Simulation summary

* 4H-SiC in P63mc, Mg migration by the interstitial mechanism, path: the lowest for long-range travel within one plane, charge +2: r²SCAN (remark: not checked against measurements) lowest eigenvalue of the saddle-point elastic dipole tensor relative to the orientation-averaged ground state (positive for lattice expansion) -5.8 eV, middle eigenvalue of ΔP = P_saddle − ⟨P_ground state⟩, with ⟨ ⟩ the average over orientations (positive for lattice expansion) 0.0 eV, largest eigenvalue of ΔPij = Pij(saddle) − ⟨Pij(ground state)⟩ averaged over orientations (positive for lattice expansion) 22.4 eV
* zincblende Si₀.₅Ge₀.₅ in F4̄3m, interstitial Co (Coᵢ) diffusion, an ordered alloy, path: the lowest for long-range travel, charge +1: GGA-PBEsol (remark: a rival form or path lies close; not checked against measurements) lowest eigenvalue of the saddle-point elastic dipole tensor relative to the orientation-averaged ground state (positive for lattice expansion) -1.1 eV, middle eigenvalue of ΔP = P_saddle − ⟨P_ground state⟩, with ⟨ ⟩ the average over orientations (positive for lattice expansion) -1.1 eV, largest eigenvalue of ΔPij = Pij(saddle) − ⟨Pij(ground state)⟩ averaged over orientations (positive for lattice expansion) 2.8 eV
* InGaZnO₄ in P2/m, interstitial B (Bᵢ) diffusion, with its cations ordered, path: the lowest for long-range travel along one line, charge +3: GGA-PBEsol (remark: a rival form or path lies close; not checked against measurements) lowest eigenvalue of the saddle-point elastic dipole tensor relative to the orientation-averaged ground state (positive for lattice expansion) -0.9 eV, middle eigenvalue of ΔP = P_saddle − ⟨P_ground state⟩, with ⟨ ⟩ the average over orientations (positive for lattice expansion) 3.7 eV, largest eigenvalue of ΔPij = Pij(saddle) − ⟨Pij(ground state)⟩ averaged over orientations (positive for lattice expansion) 5.3 eV
* bcc Mo, vacancy-assisted diffusion of substitutional W on Mo sites, path: the lowest for long-range travel: r²SCAN (remark: a rival form or path lies close; the same calculation in PBEsol missed its lab check) lowest eigenvalue of the saddle-point elastic dipole tensor relative to the orientation-averaged ground state (positive for lattice expansion) -4.2 eV, middle eigenvalue of ΔP = P_saddle − ⟨P_ground state⟩, with ⟨ ⟩ the average over orientations (positive for lattice expansion) 2.4 eV, largest eigenvalue of ΔPij = Pij(saddle) − ⟨Pij(ground state)⟩ averaged over orientations (positive for lattice expansion) 2.4 eV
* hexagonal La₂O₃, interstitial C (Cᵢ) diffusion, path: the lowest for long-range travel within one plane, charge -2: GGA-PBEsol (remark: a rival form or path lies close; not checked against measurements) lowest eigenvalue of the saddle-point elastic dipole tensor relative to the orientation-averaged ground state (positive for lattice expansion) -7.2 eV, middle eigenvalue of ΔP = P_saddle − ⟨P_ground state⟩, with ⟨ ⟩ the average over orientations (positive for lattice expansion) -1.0 eV, largest eigenvalue of ΔPij = Pij(saddle) − ⟨Pij(ground state)⟩ averaged over orientations (positive for lattice expansion) 9.2 eV
* monoclinic ZrO₂ in P2₁/c, interstitial Al (Alᵢ) diffusion, path: the lowest for long-range travel within one plane, charge +3: HSE (remark: not checked against measurements) lowest eigenvalue of the saddle-point elastic dipole tensor relative to the orientation-averaged ground state (positive for lattice expansion) -13.0 eV, middle eigenvalue of ΔP = P_saddle − ⟨P_ground state⟩, with ⟨ ⟩ the average over orientations (positive for lattice expansion) 8.3 eV, largest eigenvalue of ΔPij = Pij(saddle) − ⟨Pij(ground state)⟩ averaged over orientations (positive for lattice expansion) 17.9 eV
* fcc Cu, vacancy-assisted diffusion of substitutional W on Cu sites, path: the lowest for long-range travel: r²SCAN (remark: a rival form or path lies close; the same calculation in PBEsol missed its lab check) lowest eigenvalue of the saddle-point elastic dipole tensor relative to the orientation-averaged ground state (positive for lattice expansion) -6.6 eV, middle eigenvalue of ΔP = P_saddle − ⟨P_ground state⟩, with ⟨ ⟩ the average over orientations (positive for lattice expansion) -1.6 eV, largest eigenvalue of ΔPij = Pij(saddle) − ⟨Pij(ground state)⟩ averaged over orientations (positive for lattice expansion) 4.7 eV
* cubic Y₂O₃ in Ia3̄, interstitial Al (Alᵢ) diffusion, path: the lowest for long-range travel, charge +3: r²SCAN (remark: not checked against measurements) lowest eigenvalue of the saddle-point elastic dipole tensor relative to the orientation-averaged ground state (positive for lattice expansion) -12.4 eV, middle eigenvalue of ΔP = P_saddle − ⟨P_ground state⟩, with ⟨ ⟩ the average over orientations (positive for lattice expansion) -1.7 eV, largest eigenvalue of ΔPij = Pij(saddle) − ⟨Pij(ground state)⟩ averaged over orientations (positive for lattice expansion) 0.6 eV
* wurtzite ZnO, interstitial Li (Liᵢ) diffusion, path: the lowest for long-range travel along one line, charge +1: HSE (remark: a rival form or path lies close; not checked against measurements) lowest eigenvalue of the saddle-point elastic dipole tensor relative to the orientation-averaged ground state (positive for lattice expansion) -1.5 eV, middle eigenvalue of ΔP = P_saddle − ⟨P_ground state⟩, with ⟨ ⟩ the average over orientations (positive for lattice expansion) 2.0 eV, largest eigenvalue of ΔPij = Pij(saddle) − ⟨Pij(ground state)⟩ averaged over orientations (positive for lattice expansion) 2.0 eV
* wurtzite GaN in P63mc, As migration by the vacancy mechanism, path: the lowest for long-range travel, on N's site, paired with a vacancy of N, charge +1: r²SCAN (remark: a rival form or path lies close; not checked against measurements) lowest eigenvalue of the saddle-point elastic dipole tensor relative to the orientation-averaged ground state (positive for lattice expansion) -3.0 eV, middle eigenvalue of ΔP = P_saddle − ⟨P_ground state⟩, with ⟨ ⟩ the average over orientations (positive for lattice expansion) 1.6 eV, largest eigenvalue of ΔPij = Pij(saddle) − ⟨Pij(ground state)⟩ averaged over orientations (positive for lattice expansion) 16.9 eV
* zincblende GaP, interstitial Li (Liᵢ) diffusion, path: the lowest for long-range travel, charge +1: GGA-PBEsol (remark: not checked against measurements) lowest eigenvalue of the saddle-point elastic dipole tensor relative to the orientation-averaged ground state (positive for lattice expansion) -0.9 eV, middle eigenvalue of ΔP = P_saddle − ⟨P_ground state⟩, with ⟨ ⟩ the average over orientations (positive for lattice expansion) 2.1 eV, largest eigenvalue of ΔPij = Pij(saddle) − ⟨Pij(ground state)⟩ averaged over orientations (positive for lattice expansion) 2.1 eV
* ZrSiO₄ in I4₁/amd, interstitial B (Bᵢ) diffusion, path: the lowest for long-range travel along one line, charge +3: r²SCAN (remark: not checked against measurements) lowest eigenvalue of the saddle-point elastic dipole tensor relative to the orientation-averaged ground state (positive for lattice expansion) -6.2 eV, middle eigenvalue of ΔP = P_saddle − ⟨P_ground state⟩, with ⟨ ⟩ the average over orientations (positive for lattice expansion) 4.7 eV, largest eigenvalue of ΔPij = Pij(saddle) − ⟨Pij(ground state)⟩ averaged over orientations (positive for lattice expansion) 7.9 eV
* α-Al₂O₃, interstitial Si (Siᵢ) diffusion, path: the lowest for long-range travel within one plane, charge 0: r²SCAN (remark: not checked against measurements) lowest eigenvalue of the saddle-point elastic dipole tensor relative to the orientation-averaged ground state (positive for lattice expansion) -34.4 eV, middle eigenvalue of ΔP = P_saddle − ⟨P_ground state⟩, with ⟨ ⟩ the average over orientations (positive for lattice expansion) 0.8 eV, largest eigenvalue of ΔPij = Pij(saddle) − ⟨Pij(ground state)⟩ averaged over orientations (positive for lattice expansion) 15.4 eV
* rocksalt TiN in Fm3̄m, vacancy-assisted diffusion of substitutional Pd on Ti sites, path: the lowest for long-range travel: r²SCAN (remark: a rival form or path lies close; not checked against measurements) lowest eigenvalue of the saddle-point elastic dipole tensor relative to the orientation-averaged ground state (positive for lattice expansion) -0.8 eV, middle eigenvalue of ΔP = P_saddle − ⟨P_ground state⟩, with ⟨ ⟩ the average over orientations (positive for lattice expansion) 8.6 eV, largest eigenvalue of ΔPij = Pij(saddle) − ⟨Pij(ground state)⟩ averaged over orientations (positive for lattice expansion) 18.6 eV
* diamond cubic Si, vacancy-assisted diffusion of substitutional As on Si sites, path: the lowest for long-range travel, charge -1: r²SCAN (remark: a change of spin could lower the barrier; this method missed its lab check) lowest eigenvalue of the saddle-point elastic dipole tensor relative to the orientation-averaged ground state (positive for lattice expansion) -15.2 eV, middle eigenvalue of ΔP = P_saddle − ⟨P_ground state⟩, with ⟨ ⟩ the average over orientations (positive for lattice expansion) -5.5 eV, largest eigenvalue of ΔPij = Pij(saddle) − ⟨Pij(ground state)⟩ averaged over orientations (positive for lattice expansion) 0.7 eV
* beta-Si3N4 in P63/m, Fe migration by the interstitial mechanism, path: the lowest for long-range travel along one line, charge +1: GGA-PBEsol (remark: the supercell may bias an open shell's anisotropy; not checked against measurements) lowest eigenvalue of the saddle-point elastic dipole tensor relative to the orientation-averaged ground state (positive for lattice expansion) -1.2 eV, middle eigenvalue of ΔP = P_saddle − ⟨P_ground state⟩, with ⟨ ⟩ the average over orientations (positive for lattice expansion) 0.9 eV, largest eigenvalue of ΔPij = Pij(saddle) − ⟨Pij(ground state)⟩ averaged over orientations (positive for lattice expansion) 3.8 eV
* 2H-AlN, interstitial Sn (Snᵢ) diffusion, path: the lowest for long-range travel within one plane, charge 0: r²SCAN (remark: depends on the cell's size; a rival form or path lies close; not checked against measurements) lowest eigenvalue of the saddle-point elastic dipole tensor relative to the orientation-averaged ground state (positive for lattice expansion) -9.7 eV, middle eigenvalue of ΔP = P_saddle − ⟨P_ground state⟩, with ⟨ ⟩ the average over orientations (positive for lattice expansion) -5.9 eV, largest eigenvalue of ΔPij = Pij(saddle) − ⟨Pij(ground state)⟩ averaged over orientations (positive for lattice expansion) 15.4 eV
* α-Ti in P6₃/mmc, vacancy-assisted diffusion of substitutional Cu on Ti sites, path: the lowest for long-range travel within one plane: RPBE (remark: a rival form or path lies close; the same calculation in PBEsol missed its lab check) lowest eigenvalue of the saddle-point elastic dipole tensor relative to the orientation-averaged ground state (positive for lattice expansion) -0.7 eV, middle eigenvalue of ΔP = P_saddle − ⟨P_ground state⟩, with ⟨ ⟩ the average over orientations (positive for lattice expansion) -0.3 eV, largest eigenvalue of ΔPij = Pij(saddle) − ⟨Pij(ground state)⟩ averaged over orientations (positive for lattice expansion) 6.1 eV
* bixbyite Sc₂O₃, interstitial F (Fᵢ) diffusion, path: the lowest for long-range travel, charge -1: GGA-PBEsol (remark: not checked against measurements) lowest eigenvalue of the saddle-point elastic dipole tensor relative to the orientation-averaged ground state (positive for lattice expansion) -1.3 eV, middle eigenvalue of ΔP = P_saddle − ⟨P_ground state⟩, with ⟨ ⟩ the average over orientations (positive for lattice expansion) -0.4 eV, largest eigenvalue of ΔPij = Pij(saddle) − ⟨Pij(ground state)⟩ averaged over orientations (positive for lattice expansion) 5.8 eV
* rocksalt ZrN, interstitial O (Oᵢ) diffusion, path: the lowest for long-range travel: GGA-PBEsol (remark: not checked against measurements) lowest eigenvalue of the saddle-point elastic dipole tensor relative to the orientation-averaged ground state (positive for lattice expansion) -18.9 eV, middle eigenvalue of ΔP = P_saddle − ⟨P_ground state⟩, with ⟨ ⟩ the average over orientations (positive for lattice expansion) 13.5 eV, largest eigenvalue of ΔPij = Pij(saddle) − ⟨Pij(ground state)⟩ averaged over orientations (positive for lattice expansion) 20.9 eV
* monoclinic HfO₂ in P2₁/c, vacancy-assisted diffusion of substitutional Sn on Hf sites, path: the lowest for long-range travel along one line, charge -4: r²SCAN (remark: a rival form or path lies close; not checked against measurements) lowest eigenvalue of the saddle-point elastic dipole tensor relative to the orientation-averaged ground state (positive for lattice expansion) -12.1 eV, middle eigenvalue of ΔP = P_saddle − ⟨P_ground state⟩, with ⟨ ⟩ the average over orientations (positive for lattice expansion) -1.3 eV, largest eigenvalue of ΔPij = Pij(saddle) − ⟨Pij(ground state)⟩ averaged over orientations (positive for lattice expansion) 15.9 eV
* bixbyite In₂O₃ in Ia3̄, interstitial Au (Auᵢ) diffusion, path: the lowest for long-range travel, charge +3: GGA-PBEsol (remark: not checked against measurements) lowest eigenvalue of the saddle-point elastic dipole tensor relative to the orientation-averaged ground state (positive for lattice expansion) -5.9 eV, middle eigenvalue of ΔP = P_saddle − ⟨P_ground state⟩, with ⟨ ⟩ the average over orientations (positive for lattice expansion) 2.1 eV, largest eigenvalue of ΔPij = Pij(saddle) − ⟨Pij(ground state)⟩ averaged over orientations (positive for lattice expansion) 4.4 eV
* ordered Hf₀.₅Zr₀.₅O₂ in Pc, interstitial Si (Siᵢ) diffusion, an ordered alloy, path: the lowest for long-range travel along one line, charge +4: r²SCAN (remark: a rival form or path lies close; not checked against measurements) lowest eigenvalue of the saddle-point elastic dipole tensor relative to the orientation-averaged ground state (positive for lattice expansion) -14.6 eV, middle eigenvalue of ΔP = P_saddle − ⟨P_ground state⟩, with ⟨ ⟩ the average over orientations (positive for lattice expansion) -6.9 eV, largest eigenvalue of ΔPij = Pij(saddle) − ⟨Pij(ground state)⟩ averaged over orientations (positive for lattice expansion) 9.1 eV
* cubic diamond (C), interstitial Au (Auᵢ) diffusion, path: the lowest for long-range travel, charge +1: HSE (remark: the same calculation in r2SCAN missed its lab check) lowest eigenvalue of the saddle-point elastic dipole tensor relative to the orientation-averaged ground state (positive for lattice expansion) -29.2 eV, middle eigenvalue of ΔP = P_saddle − ⟨P_ground state⟩, with ⟨ ⟩ the average over orientations (positive for lattice expansion) 10.8 eV, largest eigenvalue of ΔPij = Pij(saddle) − ⟨Pij(ground state)⟩ averaged over orientations (positive for lattice expansion) 24.3 eV